Computed values

Ag$_3$Mg$_4$Pd$_2$ (P$\bar{3}$m1, No. 164), (10$\bar{1}$0) face, film thickness 3.9 Å
functional: r2SCAN
remark: doubtful
density of electronic states g(E) within roughly 0.2 eV on either side of the Fermi level: 0.271 states/eV per atom

BaCa$_2$In$_2$Mg$_2$ (R$\bar{3}$m, No. 166), (11$\bar{2}$0) face, film thickness 12.7 Å
functional: MS-B86bl
density of electronic states g(E) within roughly 0.2 eV on either side of the Fermi level: 0.800 states/eV per atom

In$_3$Pt$_2$, (0001) slab, approx. thickness 11 Å, Sn instead of the outermost In
functional: r2SCAN
density of electronic states g(E) within roughly 0.2 eV on either side of the Fermi level: 0.503 states/eV per atom

CoGeMn (P6$_3$/mmc, No. 194), (10$\bar{1}$0) face, film thickness 10.4 Å
functional: HISS
density of electronic states g(E) within roughly 0.2 eV on either side of the Fermi level: 0.271 states/eV per atom
spin polarization near E$_F$: -26.07 %
highest spin moment of any atom: 4.007 μ_B

NbTaTi$_3$ (C2/m, No. 12), (110) face, film thickness 9.6 Å
functional: PBEsol
density of electronic states g(E) within roughly 0.2 eV on either side of the Fermi level: 1.618 states/eV per atom

Cu$_3$Sn (P6$_3$/mmc, No. 194), (0001) face, film thickness 4.2 Å
functional: r2SCAN
density of electronic states g(E) within roughly 0.2 eV on either side of the Fermi level: 0.503 states/eV per atom

CuLa$_8$Sn$_2$ (P$\bar{1}$, No. 2), (010) face, film thickness 19.3 Å
functional: HSE03
density of electronic states g(E) within roughly 0.2 eV on either side of the Fermi level: 0.816 states/eV per atom

Fe5Ni6Ge, (001) film, about 10 Å thick (on the ordered crystal's own axes)
functional: r2SCAN
density of electronic states g(E) within roughly 0.2 eV on either side of the Fermi level: 0.591 states/eV per atom
spin polarization near E$_F$: -54.46 %
highest spin moment of any atom: 3.291 μ_B